Computed values

r²SCAN predicts that Rb8Tl11 (No. 167) has a mean Bader charge on rubidium atoms of 0.69 e and a mean Bader charge on thallium atoms of -0.50 e.

r2SCAN+rVV10 gives CsRbSr2Bi2 (No. 99) a mean Bader charge on cesium atoms of 0.67 e, a mean Bader charge on rubidium atoms of 0.74 e, a mean Bader charge on strontium atoms of 1.32 e and a mean Bader charge on bismuth atoms of -2.03 e.

r²SCAN gives CaFeOS (No. 186) a mean Bader charge on calcium atoms of 1.56 e, a mean Bader charge on iron atoms of 1.10 e, a mean Bader charge on oxygen atoms of -1.40 e and a mean Bader charge on sulfur atoms of -1.26 e.

r2SCAN+rVV10 gives Ba2SnBi2 (Cmc21) a mean Bader charge on barium atoms of 1.26 e, a mean Bader charge on tin atoms of -0.17 e and a mean Bader charge on bismuth atoms of -1.17 e.

r²SCAN gives ScMgSn4 (No. 140) a mean Bader charge on scandium atoms of 1.43 e, a mean Bader charge on magnesium atoms of 1.54 e and a mean Bader charge on tin atoms of -0.74 e.

r²SCAN predicts that MgZr2As2 (No. 127) has a mean Bader charge on magnesium atoms of 1.24 e, a mean Bader charge on zirconium atoms of 1.30 e and a mean Bader charge on arsenic atoms of -1.92 e.

r2SCAN+rVV10 gives TlTcH2Cl8 (No. 12) a mean Bader charge on thallium atoms of 1.05 e, a mean Bader charge on technetium atoms of 1.70 e, a mean Bader charge on hydrogen atoms of 0.39 e and a mean Bader charge on chlorine atoms of -0.44 e.

r²SCAN predicts that Ba2AlRuO6 (No. 166) has a mean Bader charge on barium atoms of 1.61 e, a mean Bader charge on aluminum atoms of 2.58 e, a mean Bader charge on ruthenium atoms of 2.01 e and a mean Bader charge on oxygen atoms of -1.30 e.

r²SCAN gives Sr2MgAl3 (No. 166) a mean Bader charge on strontium atoms of 1.21 e, a mean Bader charge on magnesium atoms of 1.19 e and a mean Bader charge on aluminum atoms of -1.20 e.

r²SCAN gives AgInGeO4 (No. 82) a mean Bader charge on silver atoms of 0.67 e, a mean Bader charge on indium atoms of 1.94 e, a mean Bader charge on germanium atoms of 2.44 e and a mean Bader charge on oxygen atoms of -1.26 e.

r²SCAN gives pseudocubic Si3P4 (P-43m) a mean Bader charge on silicon atoms of 1.99 e and a mean Bader charge on phosphorus atoms of -1.49 e.

r²SCAN gives La3Ag2Au (No. 65) a mean Bader charge on lanthanum atoms of 1.37 e, a mean Bader charge on silver atoms of -1.22 e and a mean Bader charge on gold atoms of -1.68 e.